Calculated properties

## Al2CuRh (P63mc)
DFT (r2SCAN) results
intrinsic resistivity at 300 K: 11.5 μΩ-cm